Computed values

We ran r²SCAN+rVV10 on La2NTe [P4/nmm] (remark: metallic, and in good metals electrons carry most of the heat) and found that its bulk/shear modulus ratio is 2.20, its longitudinal wave velocity is 3.94 km/s, its transverse acoustic velocity is 2.10 km/s, its v$_m$ is 2.34 km/s, its θ$_D$ is 234 K and its lower limit of lattice thermal conductivity is 0.51 W/mK.
When Ba2AgF8 [Immm] is calculated with DFT (r2SCAN), the bulk/shear modulus ratio is 2.31, the longitudinal wave velocity is 3.80 km/s, the transverse acoustic velocity is 1.99 km/s, the v$_m$ is 2.23 km/s, the θ$_D$ is 267 K and the lower limit of lattice thermal conductivity is 0.70 W/mK.
We ran DFT (r2SCAN) on Sc2Zr2Zn [I4/mmm] (remark: metallic, and in good metals electrons carry most of the heat) and found that its bulk/shear modulus ratio is 2.17, its longitudinal wave velocity is 4.91 km/s, its transverse acoustic velocity is 2.62 km/s, its v$_m$ is 2.93 km/s, its θ$_D$ is 313 K and its lower limit of lattice thermal conductivity is 0.73 W/mK.
We ran DFT (r2SCAN) on Hf2TiNi4Ge4 [Immm] (remark: metallic, and in good metals electrons carry most of the heat) and found that its bulk/shear modulus ratio is 1.80, its longitudinal wave velocity is 5.52 km/s, its transverse acoustic velocity is 3.11 km/s, its v$_m$ is 3.46 km/s, its θ$_D$ is 424 K and its lower limit of lattice thermal conductivity is 1.1 W/mK.
We ran DFT (r2SCAN) on MgGa4O7 [C2/c] and found that its bulk/shear modulus ratio is 2.69, its longitudinal wave velocity is 6.36 km/s, its transverse acoustic velocity is 3.17 km/s, its v$_m$ is 3.56 km/s, its θ$_D$ is 459 K and its lower limit of lattice thermal conductivity is 1.3 W/mK.
We ran DFT (r2SCAN) on La2Mg4CuAg [Amm2] (remark: metallic, and in good metals electrons carry most of the heat) and found that its bulk/shear modulus ratio is 1.90, its longitudinal wave velocity is 4.20 km/s, its transverse acoustic velocity is 2.34 km/s, its v$_m$ is 2.60 km/s, its θ$_D$ is 267 K and its lower limit of lattice thermal conductivity is 0.59 W/mK.
We ran DFT (r2SCAN) on ScHf4C3N2 [R-3m] (remark: metallic, and in good metals electrons carry most of the heat) and found that its bulk/shear modulus ratio is 1.26, its longitudinal wave velocity is 6.68 km/s, its transverse acoustic velocity is 4.15 km/s, its v$_m$ is 4.58 km/s, its θ$_D$ is 593 K and its lower limit of lattice thermal conductivity is 1.6 W/mK.
When YOS [Cmce] is calculated with DFT (r2SCAN), the bulk/shear modulus ratio is 2.03, the longitudinal wave velocity is 6.30 km/s, the transverse acoustic velocity is 3.44 km/s, the v$_m$ is 3.83 km/s, the θ$_D$ is 447 K and the lower limit of lattice thermal conductivity is 1.1 W/mK.
When tetragonal ZrPt$_5$Al [#123] is calculated with DFT (r2SCAN) (remark: metallic, and in good metals electrons carry most of the heat), the bulk/shear modulus ratio is 2.28, the longitudinal wave velocity is 4.58 km/s, the transverse acoustic velocity is 2.41 km/s, the v$_m$ is 2.70 km/s, the θ$_D$ is 317 K and the lower limit of lattice thermal conductivity is 0.82 W/mK.
We ran r²SCAN+rVV10 on triclinic C$_{13}$H$_9$BrN$_2$ [#2] and found that its bulk/shear modulus ratio is 2.15, its longitudinal wave velocity is 3.54 km/s, its transverse acoustic velocity is 1.90 km/s, its v$_m$ is 2.12 km/s, its θ$_D$ is 285 K and its lower limit of lattice thermal conductivity is 0.83 W/mK.
When hexagonal La$_6$NiBi$_2$ [#189] is calculated with r²SCAN+rVV10 (remark: metallic, and in good metals electrons carry most of the heat), the bulk/shear modulus ratio is 2.16, the longitudinal wave velocity is 3.09 km/s, the transverse acoustic velocity is 1.65 km/s, the v$_m$ is 1.85 km/s, the θ$_D$ is 174 K and the lower limit of lattice thermal conductivity is 0.35 W/mK.
When cubic ZrMoFe$_4$ [#216] is calculated with DFT (r2SCAN) (remark: metallic, and in good metals electrons carry most of the heat), the bulk/shear modulus ratio is 1.75, the longitudinal wave velocity is 5.90 km/s, the transverse acoustic velocity is 3.36 km/s, the v$_m$ is 3.73 km/s, the θ$_D$ is 461 K and the lower limit of lattice thermal conductivity is 1.2 W/mK.
We ran r²SCAN+rVV10 on Ca2GeSe4 [Ama2] and found that its bulk/shear modulus ratio is 2.12, its longitudinal wave velocity is 3.77 km/s, its transverse acoustic velocity is 2.03 km/s, its v$_m$ is 2.26 km/s, its θ$_D$ is 227 K and its lower limit of lattice thermal conductivity is 0.50 W/mK.
We ran r²SCAN+rVV10 on La2YCuTe5 [Cmc21] and found that its bulk/shear modulus ratio is 1.89, its longitudinal wave velocity is 3.79 km/s, its transverse acoustic velocity is 2.11 km/s, its v$_m$ is 2.35 km/s, its θ$_D$ is 225 K and its lower limit of lattice thermal conductivity is 0.46 W/mK.
We ran r²SCAN+rVV10 on monoclinic CuMnInTe$_3$ [#8] and found that its bulk/shear modulus ratio is 2.77, its longitudinal wave velocity is 3.54 km/s, its transverse acoustic velocity is 1.75 km/s, its v$_m$ is 1.96 km/s, its θ$_D$ is 188 K and its lower limit of lattice thermal conductivity is 0.40 W/mK.
When trigonal Ag$_2$ScInO$_4$ [#164] is calculated with DFT (r2SCAN), the bulk/shear modulus ratio is 3.74, the longitudinal wave velocity is 5.29 km/s, the transverse acoustic velocity is 2.35 km/s, the v$_m$ is 2.65 km/s, the θ$_D$ is 325 K and the lower limit of lattice thermal conductivity is 0.94 W/mK.
We ran r²SCAN+U on monoclinic Sr$_2$ZrMoO$_6$ [#14] and found that its bulk/shear modulus ratio is 2.07, its longitudinal wave velocity is 6.96 km/s, its transverse acoustic velocity is 3.77 km/s, its v$_m$ is 4.21 km/s, its θ$_D$ is 528 K and its lower limit of lattice thermal conductivity is 1.4 W/mK.
When rhombohedral Y$_8$C$_3$OS$_4$ [#166] is calculated with DFT (r2SCAN) (remark: metallic, and in good metals electrons carry most of the heat), the bulk/shear modulus ratio is 1.41, the longitudinal wave velocity is 6.64 km/s, the transverse acoustic velocity is 4.01 km/s, the v$_m$ is 4.43 km/s, the θ$_D$ is 498 K and the lower limit of lattice thermal conductivity is 1.2 W/mK.
When Ba4Pt2Ga3 [C2/m] is calculated with DFT (r2SCAN) (remark: metallic, and in good metals electrons carry most of the heat), the bulk/shear modulus ratio is 2.23, the longitudinal wave velocity is 2.76 km/s, the transverse acoustic velocity is 1.46 km/s, the v$_m$ is 1.63 km/s, the θ$_D$ is 156 K and the lower limit of lattice thermal conductivity is 0.33 W/mK.
When monoclinic TiTa$_8$W$_2$ [#12] is calculated with DFT (r2SCAN) (remark: metallic, and in good metals electrons carry most of the heat), the bulk/shear modulus ratio is 2.82, the longitudinal wave velocity is 4.35 km/s, the transverse acoustic velocity is 2.14 km/s, the v$_m$ is 2.40 km/s, the θ$_D$ is 275 K and the lower limit of lattice thermal conductivity is 0.71 W/mK.
We ran r²SCAN+rVV10 on monoclinic Sr$_2$SnSe$_3$ [#15] and found that its bulk/shear modulus ratio is 1.73, its longitudinal wave velocity is 3.96 km/s, its transverse acoustic velocity is 2.26 km/s, its v$_m$ is 2.51 km/s, its θ$_D$ is 242 K and its lower limit of lattice thermal conductivity is 0.49 W/mK.
We ran DFT (r2SCAN) on Sr4Pd4O11 [Pm] and found that its bulk/shear modulus ratio is 2.53, its longitudinal wave velocity is 5.68 km/s, its transverse acoustic velocity is 2.89 km/s, its v$_m$ is 3.24 km/s, its θ$_D$ is 410 K and its lower limit of lattice thermal conductivity is 1.2 W/mK.
When La2Sb [P4/nmm] is calculated with r²SCAN+rVV10 (remark: metallic, and in good metals electrons carry most of the heat), the bulk/shear modulus ratio is 1.74, the longitudinal wave velocity is 3.77 km/s, the transverse acoustic velocity is 2.15 km/s, the v$_m$ is 2.39 km/s, the θ$_D$ is 222 K and the lower limit of lattice thermal conductivity is 0.44 W/mK.
When La6Ag5In [Cmmm] is calculated with DFT (r2SCAN) (remark: metallic, and in good metals electrons carry most of the heat), the bulk/shear modulus ratio is 3.15, the longitudinal wave velocity is 3.20 km/s, the transverse acoustic velocity is 1.51 km/s, the v$_m$ is 1.70 km/s, the θ$_D$ is 166 K and the lower limit of lattice thermal conductivity is 0.37 W/mK.